Computed values

AgCu2Sn [No. 166], external pressure of 3 GPa by r2SCAN meta-GGA => average DOS within approximately ±0.2 eV of the Fermi level 0.212 states/eV per atom
FeCo [No. 166] by TPSS => average DOS within approximately ±0.2 eV of the Fermi level 0.962 states/eV per atom, average Fermi velocity 3.115 10⁵ m/s, near-E_F spin polarization -51.07 %, largest on-site spin moment 2.446 μ_B [measured: FeCo (Pm-3m): ordered moment = 2.8 μB (for Fe, ordered alloy, approximate, neutron diffraction and magnetization)]
Ag5CuSb2 [No. 25] by PW91 => average DOS within approximately ±0.2 eV of the Fermi level 0.259 states/eV per atom
MgY2C2 [No. 187], constrained to the MgSc2C2 lattice by DFT (PBEsol) => average DOS within approximately ±0.2 eV of the Fermi level 0.058 states/eV per atom
Hf3TiN4 [Cmmm], +2% biaxial strain in the (100) plane, other dimensions held by r2SCAN meta-GGA => average DOS within approximately ±0.2 eV of the Fermi level 0.367 states/eV per atom, total energy per atom referenced to zero strain 17.15 meV/atom, average in-plane stress (σ_xx + σ_yy)/2 (tensile > 0) 12.24 GPa
Li2AuGa [No. 216] by DFT-LDA => average DOS within approximately ±0.2 eV of the Fermi level 0.284 states/eV per atom, average Fermi velocity 10.69 10⁵ m/s
TaSi4C5 [R3m] by SCAN => average DOS within approximately ±0.2 eV of the Fermi level 0.239 states/eV per atom
Nb2SiC [No. 123], (001)-plane biaxial strain: -1% by DFT (PBE) => average DOS within approximately ±0.2 eV of the Fermi level 0.517 states/eV per atom, average Fermi velocity 5.756 10⁵ m/s, total energy per atom referenced to zero strain 4.516 meV/atom, average in-plane stress (σ_xx + σ_yy)/2 (tensile > 0) -5.194 GPa
LaH3 [Fm-3m], -0.5% uniaxial strain along [110] by LDA (VWN) (remark: doubtful) => average DOS within approximately ±0.2 eV of the Fermi level 0.036 states/eV per atom
L12 ScGa3 by DFT (PBE) (remark: doubtful) => average DOS within approximately ±0.2 eV of the Fermi level 0.465 states/eV per atom, average Fermi velocity 5.940 10⁵ m/s
Ti3TaSi4 [No. 47], ε_[001] = -1.2%, uniaxial by DFT (PBEsol) => average DOS within approximately ±0.2 eV of the Fermi level 0.588 states/eV per atom, total energy per atom referenced to zero strain 0.945 meV/atom, σ_uniaxial (tensile > 0) -1.702 GPa
CrMoN2 [No. 194] by DFT (PBE) => average DOS within approximately ±0.2 eV of the Fermi level 0.635 states/eV per atom
ZrNbO4 [No. 115] by DFT (PBE) => average DOS within approximately ±0.2 eV of the Fermi level 0.646 states/eV per atom
BaSrCuO3 [No. 44], (001)-plane biaxial strain: -2.25% by r²SCAN+D4 => average DOS within approximately ±0.2 eV of the Fermi level 0.117 states/eV per atom
TaSnS3Se [No. 156], constrained to the VSnS3Se lattice by DFT (PBE) => average DOS within approximately ±0.2 eV of the Fermi level 0.341 states/eV per atom
Co2FeSi [Fm-3m] by DFT (PBEsol) (remark: doubtful) => average DOS within approximately ±0.2 eV of the Fermi level 0.802 states/eV per atom, near-E_F spin polarization -53.77 %
Sr2ZrRuO6 [No. 87], (001)-plane biaxial strain: +1.2% by DFT (PBEsol) => average DOS within approximately ±0.2 eV of the Fermi level 0.271 states/eV per atom, near-E_F spin polarization -93.28 %, largest on-site spin moment 1.392 μ_B, total energy per atom referenced to zero strain 3.506 meV/atom, average in-plane stress (σ_xx + σ_yy)/2 (tensile > 0) 3.873 GPa
CoZn [No. 187] by DFT (PBEsol) => average DOS within approximately ±0.2 eV of the Fermi level 1.141 states/eV per atom, average Fermi velocity 2.574 10⁵ m/s, near-E_F spin polarization -60.82 %, largest on-site spin moment 1.298 μ_B
silicon carbide [No. 156] by optB88-vdW => average DOS within approximately ±0.2 eV of the Fermi level 0.166 states/eV per atom
InGaBi2 [No. 156] by DFT (PBE) => average DOS within approximately ±0.2 eV of the Fermi level 0.092 states/eV per atom
HfSe2 [P63/mmc] by DFT-LDA (remark: doubtful) => average DOS within approximately ±0.2 eV of the Fermi level 0.189 states/eV per atom
Fe3Pt5 [No. 6] by r2SCAN meta-GGA => average DOS within approximately ±0.2 eV of the Fermi level 0.687 states/eV per atom, near-E_F spin polarization -44.79 %, largest on-site spin moment 3.239 μ_B
Pt2GeSi2 [No. 139] by DFT (PBE) => average DOS within approximately ±0.2 eV of the Fermi level 0.248 states/eV per atom
CdVN2 [No. 166] by DFT (PBEsol) => average DOS within approximately ±0.2 eV of the Fermi level 0.506 states/eV per atom, average Fermi velocity 2.012 10⁵ m/s, near-E_F spin polarization 62.81 %, largest on-site spin moment 0.837 μ_B
niobium dioxide [No. 141], (001)-plane biaxial strain: -1% by PBE+D3(BJ)-ATM => average DOS within approximately ±0.2 eV of the Fermi level 0.233 states/eV per atom, total energy per atom referenced to zero strain 5.236 meV/atom, average in-plane stress (σ_xx + σ_yy)/2 (tensile > 0) -7.465 GPa
CoZnTe2 [No. 156], (11-20)-plane biaxial strain: -1.5% by DFT (PBE) (remark: doubtful) => average DOS within approximately ±0.2 eV of the Fermi level 0.549 states/eV per atom, near-E_F spin polarization -15.05 %
NiW2 [No. 225] by r²SCAN+rVV10 => average DOS within approximately ±0.2 eV of the Fermi level 1.185 states/eV per atom
TiNbN2 [No. 187], external pressure of 4 GPa by DFT (PBEsol) => average DOS within approximately ±0.2 eV of the Fermi level 0.447 states/eV per atom, average Fermi velocity 3.805 10⁵ m/s
NbWTe4 [No. 187] by LAK => average DOS within approximately ±0.2 eV of the Fermi level 0.507 states/eV per atom
AgLiCu2Te2 [No. 164], constrained to the NaLiCu2Te2 lattice by WC => average DOS within approximately ±0.2 eV of the Fermi level 0.092 states/eV per atom
Bi2RuVO6 [No. 123] by DFT-LDA => average DOS within approximately ±0.2 eV of the Fermi level 0.659 states/eV per atom, near-E_F spin polarization 40.44 %, largest on-site spin moment 0.631 μ_B
InPbTe [No. 166], external pressure of 6 GPa by DFT-LDA (remark: doubtful: it relaxed to a cell whose proportions differ from the given one's by over 8%) => average DOS within approximately ±0.2 eV of the Fermi level 0.137 states/eV per atom